Formula, System, Theory, Remark, Log10 of the desorption rate constant in s⁻¹ (200 °C), Log10 of the desorption rate constant in s⁻¹ (300 °C), Log10 of the desorption rate constant in s⁻¹ (400 °C)
AlHI2 adsorbed on the Al/Ir termination of IrAl(110), -, detailed balance with unit sticking on optB88-vdW//rev-vdW-DF2, "the same calculation in rev-vdW-DF2 missed its lab check on binding energies; a bond is so stretched that an adsorbate may be little more than its pieces; some starts fell apart, so it may be short-lived", -16.2, -10.4, -6.4
AlClF2 on the Al-terminated (110) surface of Al3Ti, -, detailed balance with unit sticking on rev-vdW-DF2, this method missed its lab check on binding energies, -5.5, -1.6, 1.1
adsorbed SiFI3 on the Si-terminated (011) surface of MnP-type RhSi (axis convention b < a < c), -, detailed balance with unit sticking on rev-vdW-DF2, "this method missed its lab check on binding energies; some starts fell apart, so it may be short-lived", 8.4, 9.9, 10.8
CH4 on β-Mo2N(001) with both Mo and N atoms in the terminating layer, -, detailed balance with unit sticking on optB88-vdW//rev-vdW-DF2, the same calculation in rev-vdW-DF2 missed its lab check on binding energies, 11.2, 11.5, 11.7
AlH3 adsorbed on the Al/Ni termination of NiAl(110), -, detailed balance with unit sticking on rev-vdW-DF2, this method missed its lab check on binding energies, -5.3, -1.5, 1.1
RuCl4 on Ru(0001), -, detailed balance with unit sticking on RPBE//rev-vdW-DF2, the same calculation in rev-vdW-DF2 missed its lab check on binding energies, -22.6, -15.5, -10.6
SiHF3 on Mo(110), -, detailed balance with unit sticking on rev-vdW-DF2, "this method missed its lab check on binding energies; some starts fell apart, so it may be short-lived", 13.3, 13.5, 13.6
atomic F adsorbed on Mo/Si-terminated tetragonal MoSi2(110), -, detailed balance with unit sticking on RPBE//rev-vdW-DF2, the same calculation in rev-vdW-DF2 missed its lab check on binding energies, -32.8, -24.6, -18.8
CH4 on Ir(211), -, detailed balance with unit sticking on r2SCAN+rVV10//rev-vdW-DF2, the same calculation in rev-vdW-DF2 missed its lab check on binding energies, 10.1, 10.6, 11.0
CH2NH adsorbed on Rh(111), -, detailed balance with unit sticking on r2SCAN+rVV10//rev-vdW-DF2, the same calculation in rev-vdW-DF2 missed its lab check on binding energies; the slab's lower magnetic state isn't used, -2.4, 1.1, 3.5
AlHBr2 on W(110), -, detailed balance with unit sticking on RPBE//rev-vdW-DF2, "the same calculation in rev-vdW-DF2 missed its lab check on binding energies; some starts fell apart, so it may be short-lived", -3.7, -0.1, 2.4
Al(iPr-amd)(CH3)2/CoAl(110) (Al/Co termination), "iPr-amd: N,N'-diisopropylacetamidinate", detailed balance with unit sticking on optB88-vdW//rev-vdW-DF2, the same calculation in rev-vdW-DF2 missed its lab check on binding energies, 6.9, 9.5, 11.3